Within evGW0@PBEsol, Mg2Zn3Se5 (Imm2) is found to have a theoretical band gap of 3.02 eV.
Within HSEsol, C6H3Cl3 (#15) (under an applied pressure of 4 GPa) is found to have a theoretical band gap of 4.09 eV.
Within HSEsol+SOC, Al2CuNi (#67) is found to have a theoretical band gap of 0.00 eV.
Within HSE06, AuNaS2 (#63) is found to have a theoretical band gap of 1.34 eV.
Within LC-ωPBE, HfInNaF6 (#149) (+1% equibiaxial strain in (10-10)) is found to have a theoretical band gap of 10.60 eV.
Y3TiO (Pm-3m) was studied in AM05, where its theoretical band gap equals 0.00 eV.
Within HSE06, GaLuB2O6 (#148) (+1.5% equibiaxial strain in (0001)) is found to have a theoretical band gap of 6.72 eV.
Au3Cr (#221) (uud spin arrangement) was studied in LDA, where its theoretical band gap equals 0.00 eV.
Zn3Hg3Se4Te2 (#8) was studied in SG4, where its theoretical band gap equals 0.00 eV.
MoCa2SrN4 (#31) (under an applied pressure of 2 GPa) was studied in DD-r2SCANH, where its theoretical band gap equals 4.30 eV.
Within HSE06, TaPt6Pb (Amm2) (+1% biaxial strain in the (100) plane, other dimensions held) is found to have a theoretical band gap of 0.00 eV.
Within HSE06+D3(BJ), Hf3SSeTe4 (#156) (+1.6% equibiaxial strain in (0001)) is found to have a theoretical band gap of 0.00 eV.
Sc6S2Se2Te5 (#12) (under an applied pressure of 1 GPa) was studied in HSE06+D3, where its theoretical band gap equals 1.11 eV.
Within B1WC, HgBe4SeTe4 (Cm) (at 4.5 GPa) is found to have a theoretical band gap of 1.61 eV.
Within vdW-DF, InCd2LiSe4 (#121) is found to have a theoretical band gap of 1.37 eV.
Within HISS, ordered Hf0.5Zr0.5WC2 (#10) is found to have a theoretical band gap of 0.00 eV.
NpTe (#225) was studied in LDA, where its theoretical band gap equals 0.00 eV.
Within HISS, InZr2N (#194) (ε_[0001] = +0.5%, uniaxial) is found to have a theoretical band gap of 0.00 eV.
Within r2SCAN+SOC, Nb3ScYC4 (#8) (+2.4% equibiaxial strain in (001)) is found to have a theoretical band gap of 0.00 eV.
Within HSE06, Ru2VO6 (Cmmm) is found to have a theoretical band gap of 0.00 eV.
Within r²SCAN, MoSrO4 (#141) is found to have a theoretical band gap of 4.32 eV.
Within r2SCAN+D3(BJ), Ti3S3SeTe2 (#8) is found to have a theoretical band gap of 0.35 eV.
Within HSE06+D3, SiH8 (#119) (under an applied pressure of 1 GPa) is found to have a theoretical band gap of 8.32 eV.
Within HSE06, Sn8PtNi7 (#164) is found to have a theoretical band gap of 0.00 eV.